Calculated properties

With RPBE//rev-vdW-DF2, we obtain for the surface reaction CH3C(CH2)C(CH3)CH2O* + O* ⟶ CH3C(CH2)C(CH3)CHO* + OH* on the Ru(10-15) slab (remark: not checked against measurements) a reaction energy E_rxn, non-interacting separate adsorbates of -0.36 eV.

Calculations on an O atom (bonded to 2 In, 1 Ga and 1 Zn; 2.99 Å from the defect) at interstitial H (charge +1; as a hydroxyl; nearest metals Ga at 2.3 Å, Ga at 2.3 Å, Zn at 2.4 Å, Zn at 2.5 Å and In at 2.6 Å) in In-Ga-Zn oxide (amorphous, 2:2:1 metal atomic ratio) with r2SCAN (remark: such values missed their lab check; a learned potential made the glass; includes a lasting rearrangement of the glass) yield a ¹⁷O C_Q of -2.01 MHz and a quadrupolar asymmetry parameter ηQ of 0.67.

Calculations on gaseous CF3CCHC(O)CF3 with ωB97M-V//ωB97X-D3(BJ) (remark: not checked against measurements) yield an adiabatic electron affinity of 3.12 eV.

With PBE0-D3(BJ)/SMD//B3LYP-D4, we obtain for the aqueous cleavage of the Si-N bond of SiF3-N(SiH3)2 (a cluster model of silicon nitride) by H2PO4⁻ (3 further explicit waters, etchant at 1 mol/L, an alternative to the lowest path found, associative path) (remark: this method missed its lab check; ωB97M-V's Si-N barriers are far below those from measured etch rates) a Gibbs free energy barrier at 25 °C (largest rise from the reactants or any preceding minimum) of 43.8 kJ mol⁻¹.

Calculations on the isolated neutral Sr–Sb diatomic system (state: lowest found, ratio: interaction energy / unscreened nuclear repulsion energy) with scalar-relativistic r2SCAN (remark: not checked against measurements) yield a screening function at an interatomic distance of 0.7 Å of 0.0246, a screening function at an interatomic distance of 0.8 Å of 0.0170, a screening function at an interatomic distance of 0.9 Å of 0.0119, a screening function at an interatomic distance of 1 Å of 0.00865, a screening function at an interatomic distance of 1.1 Å of 0.00641 and a screening function at an interatomic distance of 1.2 Å of 0.00481.

Calculations on the gas-phase reaction Zr(OMe)4 + NH3 → Zr(NH2)(OMe)3 + MeOH with transition-state theory on r2SCAN-D4//PBE0-D3(BJ) (remark: not checked against measurements; the saddle lies below the separated products; the barrier from the reactants' complex may be much higher) yield a decadic logarithm of the rate per molecule (s⁻¹) at T = 200 °C with 100 Pa of the co-reactant of -0.5, a decadic logarithm of the rate per molecule (s⁻¹) at T = 300 °C with 100 Pa of the co-reactant of 0.2 and a decadic logarithm of the rate per molecule (s⁻¹) at T = 400 °C with 100 Pa of the co-reactant of 0.7.

With rev-vdW-DF2, we obtain for the reaction SiCl2OC(CH3)(CHC(CH3)(O))* → acac* + SiCl2* on Si-terminated PtSi(011) (axes b < a < c) (acac: acetylacetonate) (remark: not checked against measurements) a reaction energy E_rxn, non-interacting separate adsorbates of 0.80 eV.

With scalar-relativistic r2SCAN, we obtain for an isolated pair of neutral Si and Os atoms (lowest electronic state found, positive if the Os end is positive) a dipole moment at a separation of 0.25 Å of -0.77 D, a dipole moment at a separation of 0.3 Å of -2.60 D, a dipole moment at a separation of 0.35 Å of -2.54 D, a dipole moment at a separation of 0.4 Å of -1.02 D, a dipole moment at a separation of 0.45 Å of -0.08 D and a dipole moment at a separation of 0.5 Å of 0.03 D.

With r2SCAN-D4//ωB97X-D3(BJ), we obtain for Br⁻ formation from gaseous SiHF2Br by electron-induced ion-pair dissociation, leaving SiHF2⁺ (remark: not checked against measurements) a thermochemical threshold at 0 K of 9.38 eV.

Calculations on polar orthorhombic (Pca21) Hf0.5Zr0.5O2 with Ga on 6.25% of the cation sites and Ta on 6.25% of the cation sites (stress-free, one quasi-random Hf14Zr14Ga2Ta2O64 cell, single domain, axis 1 the long one and 3 along the polarization as counted from fluorite) with PBEsol (remark: not checked against measurements) yield a stiffness matrix element C44 of 79 GPa, a stiffness matrix element C55 of 78 GPa and a stiffness matrix element C66 of 113 GPa.

With r2SCAN+rVV10//rev-vdW-DF2, we obtain for H2O(ads) → OH(ads) + H(ads) on the W(110) surface (remark: the same calculation in rev-vdW-DF2 missed its lab check) a barrier height from the adsorbed reactant to the transition state of 0.44 eV and an apparent activation energy relative to the gas-phase reactant of -0.41 eV.

With ωB97X-D3(BJ), we obtain for gaseous SnF4(OH2)⁻ (doublet, in loosely held pieces, anion of: aquatetrafluorotin) a Sn Hirshfeld charge of 0.52 e, a Hirshfeld q_min(F) of -0.37 e, a maximum F partial atomic charge (Hirshfeld) of -0.32 e, a Hirshfeld spin on Sn of 0.61, a min. Hirshfeld spin on one F atom of 0.04 and a maximum Hirshfeld net spin (α − β) at any one fluorine centre of 0.15.